Computed values

1. monoclinic (P21/c) ZrO2 with Y on 6.25% of the cation sites, Ce on 3.12% of the cation sites and compensating vacancies on 1.56% of the O sites, stress-free, one quasi-random Zr29Y2CeO63 cell: PBEsol smallest of the three pseudocubic lattice parameters 5.158 Å, intermediate axis length of the pseudocubic unit cell 5.227 Å, longest pseudocubic lattice constant 5.313 Å
2. ZrO₂ in the tetragonal P42/nmc phase with 6.25% barium and 6.25% molybdenum substitution on the cation sublattice, stress-free, one quasi-random Zr28Ba2Mo2O64 cell: r²SCAN (remark: not checked against measurements; the tetragonal cell is distorted, and is tetragonal only on average) smallest of the three pseudocubic lattice parameters 5.153 Å, intermediate axis length of the pseudocubic unit cell 5.181 Å, longest pseudocubic lattice constant 5.272 Å
3. tetragonal P42/nmc phase of ZrO₂ with 6.25% Ge on cation sites, the dopants filling neighbouring cation planes one after another, planes normal to the polar phase's b axis, stress-free, Zr30Ge2O64 cell: PBEsol (remark: not checked against measurements) smallest of the three pseudocubic lattice parameters 5.063 Å, intermediate axis length of the pseudocubic unit cell 5.064 Å, longest pseudocubic lattice constant 5.146 Å
4. tetragonal ZrO₂ in P42/nmc with Ga at 3.12% and Sc at 3.12% of the cation sites and O vacancies at 1.56% of the O sites for charge neutrality, stress-free, one quasi-random Zr30GaScO63 cell: r2SCAN+rVV10 (remark: not checked against measurements) smallest of the three pseudocubic lattice parameters 5.076 Å, intermediate axis length of the pseudocubic unit cell 5.076 Å, longest pseudocubic lattice constant 5.176 Å
5. t-phase Hf₀.₅Zr₀.₅O₂ (P42/nmc) with 3.12% Co (cation-site basis) and 1.56% compensating O vacancies (O-site basis), stress-free, one quasi-random Zr16Hf15CoO63 cell: PBEsol (remark: not checked against measurements) smallest of the three pseudocubic lattice parameters 5.059 Å, intermediate axis length of the pseudocubic unit cell 5.060 Å, longest pseudocubic lattice constant 5.162 Å
6. t-phase ZrO₂ (P42/nmc) with 6.25% Y (cation-site basis) and 1.56% compensating O vacancies (O-site basis), clamped to the polar phase's (111) plane at -3% biaxial strain, in its own lowest orientation, one quasi-random Zr30Y2O63 cell: r²SCAN (remark: not checked against measurements; the tetragonal cell is distorted, and is tetragonal only on average) smallest of the three pseudocubic lattice parameters 5.132 Å, intermediate axis length of the pseudocubic unit cell 5.151 Å, longest pseudocubic lattice constant 5.295 Å
7. antipolar o-Hf₀.₅Zr₀.₅O₂ (Pbca) with 6.25% of cation sites occupied by Ca and 12.5% by Nb, stress-free, one quasi-random Hf13Zr13Nb4Ca2O64 cell: r2SCAN+rVV10 (remark: not checked against measurements) smallest of the three pseudocubic lattice parameters 5.007 Å, intermediate axis length of the pseudocubic unit cell 5.070 Å, longest pseudocubic lattice constant 5.240 Å
8. m-Hf₀.₅Zr₀.₅O₂ (P21/c), clamped to the polar phase's (011) plane at 0% biaxial strain, in its own lowest orientation, one quasi-random Hf16Zr16O64 cell: PBEsol (remark: not checked against measurements) smallest of the three pseudocubic lattice parameters 5.094 Å, intermediate axis length of the pseudocubic unit cell 5.242 Å, longest pseudocubic lattice constant 5.394 Å
9. antipolar orthorhombic (Pbca) HfO2 with Ca on 3.12% of the cation sites and compensating vacancies on 1.56% of the O sites, clamped to the polar phase's (001) plane at +3% biaxial strain, in its own lowest orientation, one quasi-random Hf31CaO63 cell: r²SCAN (remark: not checked against measurements) smallest of the three pseudocubic lattice parameters 4.905 Å, intermediate axis length of the pseudocubic unit cell 5.185 Å, longest pseudocubic lattice constant 5.409 Å
10. antipolar orthorhombic (Pbca) HfO2 with Ti on 25% of the cation sites, stress-free, one quasi-random Hf24Ti8O64 cell: LDA (remark: not checked against measurements) smallest of the three pseudocubic lattice parameters 4.872 Å, intermediate axis length of the pseudocubic unit cell 4.938 Å, longest pseudocubic lattice constant 5.112 Å
11. Mg-substituted polar orthorhombic Hf₀.₅Zr₀.₅O₂ with Mg on 3.12% of cation sites and 1.56% of the O sites vacant to compensate it, clamped to the polar phase's (001) plane at -2% biaxial strain, in its own lowest orientation, one quasi-random Zr16Hf15MgO63 cell: PBEsol (remark: not checked against measurements) smallest of the three pseudocubic lattice parameters 4.932 Å, intermediate axis length of the pseudocubic unit cell 5.129 Å, longest pseudocubic lattice constant 5.256 Å
12. tetragonal Hf₀.₅Zr₀.₅O₂ in P42/nmc with Al at 3.12% and Ga at 3.12% of the cation sites and O vacancies at 1.56% of the O sites for charge neutrality, stress-free, one quasi-random Hf15Zr15AlGaO63 cell: HSE06 (remark: not checked against measurements; the tetragonal cell is distorted, and is tetragonal only on average) smallest of the three pseudocubic lattice parameters 5.059 Å, intermediate axis length of the pseudocubic unit cell 5.064 Å, longest pseudocubic lattice constant 5.189 Å
13. Zn-substituted m-phase ZrO₂ (P21/c) with a Zn cation fraction of 9.38% and a compensating O-vacancy fraction of 4.69%, stress-free, one quasi-random Zr29Zn3O61 cell: HSE06 (remark: not checked against measurements) smallest of the three pseudocubic lattice parameters 5.156 Å, intermediate axis length of the pseudocubic unit cell 5.157 Å, longest pseudocubic lattice constant 5.311 Å
14. Al-substituted m-phase HfO₂ (P21/c) with an Al cation fraction of 6.25% and a compensating O-vacancy fraction of 1.56%, clamped to the polar phase's (001) plane at +1% biaxial strain, in its own lowest orientation, one quasi-random Hf30Al2O63 cell: r2SCAN+rVV10 (remark: not checked against measurements) smallest of the three pseudocubic lattice parameters 5.048 Å, intermediate axis length of the pseudocubic unit cell 5.137 Å, longest pseudocubic lattice constant 5.275 Å
15. t-phase ZrO₂ (P42/nmc) with 6.25% Ga (cation-site basis) and 1.56% compensating O vacancies (O-site basis), clamped to the polar phase's (001) plane at +1% biaxial strain, in its own lowest orientation, one quasi-random Zr30Ga2O63 cell: PBEsol (remark: not checked against measurements; the tetragonal cell is distorted, and is tetragonal only on average) smallest of the three pseudocubic lattice parameters 5.091 Å, intermediate axis length of the pseudocubic unit cell 5.148 Å, longest pseudocubic lattice constant 5.300 Å
16. Ga-substituted polar orthorhombic Hf₀.₅Zr₀.₅O₂ with Ga on 6.25% of cation sites and 1.56% of the O sites vacant to compensate it, clamped to the polar phase's (001) plane at +3% biaxial strain, in its own lowest orientation, one quasi-random Hf15Zr15Ga2O63 cell: LDA (remark: not checked against measurements) smallest of the three pseudocubic lattice parameters 4.888 Å, intermediate axis length of the pseudocubic unit cell 5.135 Å, longest pseudocubic lattice constant 5.341 Å
17. antipolar orthorhombic ZrO₂ (Pbca) with 3.12 cat.% Al, 3.12 cat.% Y and charge-compensating oxygen vacancies (1.56% of O sites), stress-free, one quasi-random Zr30AlYO63 cell: r²SCAN (remark: not checked against measurements) smallest of the three pseudocubic lattice parameters 5.050 Å, intermediate axis length of the pseudocubic unit cell 5.106 Å, longest pseudocubic lattice constant 5.261 Å
18. Ni-substituted m-phase HfO₂ (P21/c) with a Ni cation fraction of 6.25% and a compensating O-vacancy fraction of 3.12%, stress-free, one quasi-random Hf30Ni2O62 cell: r2SCAN+rVV10 (remark: not checked against measurements) smallest of the three pseudocubic lattice parameters 5.098 Å, intermediate axis length of the pseudocubic unit cell 5.157 Å, longest pseudocubic lattice constant 5.269 Å
19. Ni-substituted m-phase ZrO₂ (P21/c) with a Ni cation fraction of 6.25% and a compensating O-vacancy fraction of 3.12%, stress-free, one quasi-random Zr30Ni2O62 cell: LDA (remark: not checked against measurements) smallest of the three pseudocubic lattice parameters 5.091 Å, intermediate axis length of the pseudocubic unit cell 5.150 Å, longest pseudocubic lattice constant 5.248 Å
20. monoclinic (P21/c) ZrO2 with Gd on 6.25% of the cation sites and compensating vacancies on 1.56% of the O sites, clamped to the polar phase's (001) plane at +2% biaxial strain, in its own lowest orientation, one quasi-random Zr30Gd2O63 cell: PBEsol (remark: not checked against measurements) smallest of the three pseudocubic lattice parameters 5.178 Å, intermediate axis length of the pseudocubic unit cell 5.178 Å, longest pseudocubic lattice constant 5.368 Å
21. ZrO₂ in the tetragonal P42/nmc phase with 3.12% lanthanum and 3.12% niobium substitution on the cation sublattice, stress-free, one quasi-random Zr30LaNbO64 cell: LDA (remark: not checked against measurements) smallest of the three pseudocubic lattice parameters 5.044 Å, intermediate axis length of the pseudocubic unit cell 5.054 Å, longest pseudocubic lattice constant 5.126 Å
22. monoclinic (P21/c) ZrO2 with Gd on 12.5% of the cation sites, Ti on 6.25% of the cation sites and compensating vacancies on 3.12% of the O sites, stress-free, one quasi-random Zr26Gd4Ti2O62 cell: r²SCAN (remark: not checked against measurements) smallest of the three pseudocubic lattice parameters 5.202 Å, intermediate axis length of the pseudocubic unit cell 5.253 Å, longest pseudocubic lattice constant 5.332 Å
23. t-phase ZrO₂ (P42/nmc) with 3.12% Zn (cation-site basis) and 1.56% compensating O vacancies (O-site basis), clamped to the polar phase's (111) plane at -2% biaxial strain, in its own lowest orientation, one quasi-random Zr31ZnO63 cell: PBEsol (remark: not checked against measurements) smallest of the three pseudocubic lattice parameters 5.059 Å, intermediate axis length of the pseudocubic unit cell 5.060 Å, longest pseudocubic lattice constant 5.181 Å
24. O-deficient orthorhombic Pca2_1 HfO₂ with uncompensated vacancies on 1.56% of the O sites, clamped to the polar phase's (001) plane at +2% biaxial strain, in its own lowest orientation, Hf32O63 cell: r²SCAN (remark: not checked against measurements) smallest of the three pseudocubic lattice parameters 4.972 Å, intermediate axis length of the pseudocubic unit cell 5.130 Å, longest pseudocubic lattice constant 5.349 Å
25. P42/nmc tetragonal HfO₂ containing 12.5% cerium on the metal sites, clamped to the polar phase's (001) plane at 0% biaxial strain, in its own lowest orientation, one quasi-random Hf28Ce4O64 cell: LDA (remark: not checked against measurements; the tetragonal cell is distorted, and is tetragonal only on average) smallest of the three pseudocubic lattice parameters 5.032 Å, intermediate axis length of the pseudocubic unit cell 5.066 Å, longest pseudocubic lattice constant 5.218 Å
26. antipolar o-ZrO₂ (Pbca) with 18.8% Lu cation substitution compensated by 4.69% vacancies on the O sublattice, stress-free, one quasi-random Zr26Lu6O61 cell: r²SCAN (remark: not checked against measurements; a more distorted form of the stress-free antipolar phase is lower) smallest of the three pseudocubic lattice parameters 5.119 Å, intermediate axis length of the pseudocubic unit cell 5.136 Å, longest pseudocubic lattice constant 5.253 Å
27. antipolar orthorhombic Pbca HfO₂ with 1.56% uncompensated O vacancies on the O sites, stress-free, Hf32O63 cell: PBEsol (remark: not checked against measurements) smallest of the three pseudocubic lattice parameters 4.989 Å, intermediate axis length of the pseudocubic unit cell 5.037 Å, longest pseudocubic lattice constant 5.217 Å
28. tetragonal P42/nmc Hf₀.₅Zr₀.₅O₂ with Al substituting 3.12% of the cation sites and F substituting 1.56% of the anion sites, stress-free, one quasi-random Zr16Hf15AlO63F cell: r²SCAN (remark: not checked against measurements; the tetragonal cell has distorted in this method) smallest of the three pseudocubic lattice parameters 5.078 Å, intermediate axis length of the pseudocubic unit cell 5.090 Å, longest pseudocubic lattice constant 5.231 Å
29. antipolar o-Hf₀.₅Zr₀.₅O₂ (Pbca) with 6.25% Sc cation substitution compensated by 1.56% vacancies on the O sublattice, clamped to the polar phase's (111) plane at +2% biaxial strain, in its own lowest orientation, one quasi-random Hf15Zr15Sc2O63 cell: r²SCAN (remark: not checked against measurements) smallest of the three pseudocubic lattice parameters 5.075 Å, intermediate axis length of the pseudocubic unit cell 5.136 Å, longest pseudocubic lattice constant 5.281 Å
30. P21/c monoclinic phase of HfO₂ with Ti dopants occupying 6.25% of cation sites, clamped to the polar phase's (001) plane at 0% biaxial strain, in its own lowest orientation, one quasi-random Hf30Ti2O64 cell: r²SCAN (remark: not checked against measurements) smallest of the three pseudocubic lattice parameters 5.011 Å, intermediate axis length of the pseudocubic unit cell 5.242 Å, longest pseudocubic lattice constant 5.259 Å
31. m-ZrO₂ (space group P21/c) with substitutional Y at 12.5% of cation sites and F at 6.25% of anion sites, stress-free, one quasi-random Zr28Y4O60F4 cell: HSE06 (remark: not checked against measurements) smallest of the three pseudocubic lattice parameters 5.207 Å, intermediate axis length of the pseudocubic unit cell 5.218 Å, longest pseudocubic lattice constant 5.363 Å
32. antipolar o-ZrO₂ (Pbca) with 3.12% Ca cation substitution compensated by 1.56% vacancies on the O sublattice, clamped to the polar phase's (111) plane at -1% biaxial strain, in its own lowest orientation, one quasi-random Zr31CaO63 cell: LDA (remark: not checked against measurements) smallest of the three pseudocubic lattice parameters 4.983 Å, intermediate axis length of the pseudocubic unit cell 5.036 Å, longest pseudocubic lattice constant 5.197 Å